Computed values

When Cu on the Co site at the Σ11 (113)[1-10] symmetric tilt grain boundary in fluorite CoSi<sub>2</sub> (one solute per 0.94 nm² of boundary area) is calculated with RPBE (remark: not checked against measurements), the min E<sub>seg</sub> vs. substitutional solute in bulk CoSi<sub>2</sub> (E<sub>seg</sub> < 0: segregation favored) is -0.08 eV.